First-principles data

* CaCu5In (0001) (R-3m, No. 166): the study of adsorption in HSE06+D4 (starting from r2SCAN's structures) adsorption energy of COOH by HSE06+D4 -1.97 eV, adsorption energy of COOH less that of HCOO by HSE06+D4 1.02 eV, adsorption energy of HCOO by HSE06+D4 -2.99 eV
* Nb2B (111) (I4/mcm, No. 140): r2SCAN work function 3.72 eV
* CuInSnS3 (Cmc21), (010) surface: HSE06, as a correction to r2SCAN+rVV10 ionisation energy by HSE06 at the most stable face 4.92 eV, electron affinity by HSE06 3.49 eV
* Ag2CdSiO4 (I-4, No. 82): r2SCAN+rVV10 energy of formation -1.49 eV per atom
* Ho4RhGa12 (Im-3m, No. 229): r2SCAN density 8.61 g/cm³, energy above competing phases 0 meV/atom, states at Fermi level 0.27 per eV per atom
* Ag2In2GeS6 (Cc): r2SCAN shear modulus 17 GPa, Young's modulus 45 GPa
* Na4WO5 (P-1, No. 2): r2SCAN energy of formation -2.18 eV per atom
* Cu3TaTeS3 (R3m): HSE06 theoretical band gap 2.51 eV
* VSCl (Pmmn): r2SCAN+D4 exfoliation energy 12.9 meV/Å²
* cobalt triphosphide (CoP3) (Im-3, No. 204): r2SCAN density 4.44 g/cm³, energy above competing phases -122 meV/atom, cohesive energy 4.23 eV/atom [lab value: density = 4.41 g/cm³ (skutterudite, 298 K, X-ray density)]
* Cu16Fe8CrSi7Se32 (C2, No. 5): r2SCAN (remark: the magnetic order is undecided) largest atomic moment 3.31 μB, magnetisation 0.00 T, lead of parallel spins over the best other order -6.5 meV per magnetic atom
* MgBe2Se3 (33-1) (Cc, No. 9): DD-RSH-CAM, as a correction to r2SCAN electron affinity by DD-RSH-CAM 2.78 eV, ionisation energy by DD-RSH-CAM at the most stable face 6.89 eV
* NbNi2B2 (I4/mmm, No. 139): r2SCAN (remark: the magnetic order is undecided) net moment 0.00 μB per atom
* Ruddlesden–Popper BaLa2In2O7 (110): r2SCAN surface energy 1.15 J/m²
* Pd8Pt7WF48 (R-3, No. 148): r2SCAN0 energy of formation -1.76 eV per atom
* ordered Na0.75Li0.25 (Immm, No. 71): r2SCAN energy of the cheapest swap of two unlike atoms -0.02 eV